Computed values

[PBEsol on rescaled r2SCAN geometries] TaN (P-62m), I trapped at a vacancy of Ta, the lowest of the inequivalent Ta sites, I next to 3 N and 1 Ta (remark: not checked against measurements; the small cell strains the interstitial, raising its energy; includes the vacancy's move to another kind of site): binding energy of interstitial I to the vacancy (positive if they attract, without zero-point energy) = 8.01 eV, binding energy of interstitial I to the vacancy (positive if they attract, with zero-point energy from r2SCAN) = 8.03 eV